Calculated properties

Compound  Case  Functional  1D anharmonic fundamental frequency along this mode [cm-1]  Anharmonic v = 0 → 2 transition wavenumber [cm-1]  Anharmonic fundamental ν_01 after H → D isotopic substitution [cm-1]  Hydrogen-to-deuterium ratio of anharmonic vibrational wavenumbers  (ν_anh − ν_harm)/ν_harm [%]
cubic AlAs  (O_As–H_i) defect complex, charge +2, Cs symmetry, local vibrational mode: the highest of 7, mainly a stretch of O-H  r2SCAN  3276  6309  2429  1.349  -6.2